Simulation summary

Compound; Symmetry; Case; Functional; Remark; Result
low quartz (silica); -; arsenic–magnesium defect pair (As_Si–Mg_Si), q = -1; r²SCAN; -; "Bader charge of one O atom 3.0 Å from the defect center (higher value of the 2 types at that distance) -1.38 e; Si Bader charge (one atom, 3.4 Å from the defect center) 3.20 e; Si Bader charge (one atom, 3.5 Å from the defect center) 3.23 e; mean Bader charge per atom for 2 Si atoms lying 3.9 Å from the defect center 3.21 e; Si Bader charge (one atom, 4.1 Å from the defect center) 3.21 e; O Bader charge (one atom, 4.4 Å from the defect center) -1.62 e"
aluminum nitride (AlN); -; carbon–lithium defect pair (C_N–Li_Al), ground-state configuration in each charge state; DD-r²SCAN; not checked against measurements; "trap level E_t − E_v (-1/-2) 2.69 eV; dε(-1/-2)/dP, referenced to the VBM 7 meV/GPa; shift per unit pressure of the (-1/-2) trap depth measured from the conduction band edge, E_C − E_T 36 meV/GPa"
bimolecular gas-phase insertion step SiCl2 + Ga(CH3)3 → Ga(SiCl2CH3)(CH3)2; -; -; CCSD(T)//ωB97X-D3(BJ); -; ΔH_rxn at 298 K -175.4 kJ/mol
vacuum-separated ZrO2 (001) slab containing 4 cation planes and constructed from the non-centrosymmetric orthorhombic structure (space group Pca2_1); -; polar axis along c, clean surfaces, labeled by the as-cut polarization; r²SCAN+rVV10; "not checked against measurements; the film left that phase as it relaxed, and what it became depends on the search"; "eff. coordination no., cation layer 1 from the positive-polarization side 4.8; eff. coordination no., cation layer 2 from the positive-polarization side 6.0; eff. coordination no., cation layer 3 from the positive-polarization side 6.0; eff. coordination no., cation layer 4 from the positive-polarization side 4.8"
amorphous Si3N4 with 4.3 NH2 and 4.3 NH per nm²; -; "reaction [C2H2N3]* + MoCl5 → Cl* + [C2H2N3]MoCl4 at a full inhibitor layer of 1,2,4-triazole (bound by triazole + NH2* → C2H2N3* + NH3; 3.4 per nm²), 1.16 nm² cell"; rev-vdW-DF2//r²SCAN+rVV10; "not checked against measurements; its edge-sharing tetrahedra may be unusually reactive; one patch of a glass that a learned potential made; the slab has a lower form"; "ΔE, separated reactants → adsorbed products -0.46 eV; ΔE_r for non-interacting reactants going to non-interacting products 0.25 eV"
the gas-phase reaction InCl2(NiPr2) → InCl2 + NiPr2; -; -; CCSD(T)//PBE0-D3(BJ); not checked against measurements; BDE at 298 K 243.4 kJ/mol
Ru(10-15): cyclo[CH(O)CHCHCHCH]* → cyclo[CCH(O)CHCHCH]* + H*; -; -; rev-vdW-DF2; not checked against measurements; ΔE of reaction with adsorbates at infinite separation -0.15 eV
Mo cluster with 3 atoms on a free-standing MoS2 single layer containing V_S at one in 16 top S sites; -; minimum-energy configuration found, non-reacted with the surface; GGA-PBEsol; "the same calculation in r2SCAN+rVV10 missed its lab check; rests on an intact structure that is metastable against reacting with the surface; the flat form isn't level"; "energy per atom above the bulk-metal reference 2.50 eV; E_b = (E_slab + n E_atom − E_cluster/slab)/n 4.62 eV"
non-crystalline In–Ga–Zn oxide with [In]:[Ga]:[Zn] = 1:2:1; -; "O atom (neighbours Ga at 1.86 Å (which has 4 O), Zn at 1.95 Å (3 O), In at 2.10 Å (5 O); 2.91 Å from the defect) at an O vacancy (charge +1; the missing O was bonded to 2 Ga and 1 Zn; nearest metals Ga at 1.9 Å, Zn at 1.9 Å, Ga at 1.9 Å, Ga at 3.1 Å and Ga at 3.3 Å)"; HSE06 on r²SCAN geometries; "a learned potential made the glass; the structure isn't a minimum in HSE06; this form is never the stable one in HSE06"; "integrated s spin density within the atom's PAW sphere 0.003 electrons; l = 1 projected spin population in the atom's PAW augmentation sphere 0.029 electrons"
otherwise H-terminated Si(001)-(2×1) with rebonded SB steps; -; reaction Al(CH3)3(g) → Al(CH3)2* + CH3* (dissociative adsorption) at two neighbouring rebonded atoms at a step's foot (bare Si and bare Si), 4.73 nm² surface cell; r²SCAN+rVV10; "this method missed its lab check on barriers; no saddle was found; the barrier from the intact adsorbed state is unknown"; activation barrier from the start of the path 0.00 eV
anatase titanium dioxide; I4_1/amd, #141; tungsten interstitial defect (W_i), μ_i = μ_i(pure element) for every species; rev-vdW-DF2 with HSE06 band edges; "a lower state may be missing; an unsure finite-size correction; not checked against measurements"; "defect formation energy at mid-gap -4.33 eV; equilibrium charge state for a mid-gap Fermi level 6 e"
gaseous Mo(O)HCl; -; name: chlorohydridooxomolybdenum; binary-encounter-Bethe (BEB) theory on Hartree-Fock orbitals with an ωB97M-V threshold; "not checked against measurements; Hartree-Fock's electronic state may differ from DFT's"; "total cross section for ionization by electron impact at 70 eV 8.73 Å²; total cross section for ionization by electron impact at 100 eV 8.63 Å²; total cross section for ionization by electron impact at 200 eV 7.02 Å²; total cross section for ionization by electron impact at 500 eV 4.22 Å²; total cross section for ionization by electron impact at 1000 eV 2.58 Å²"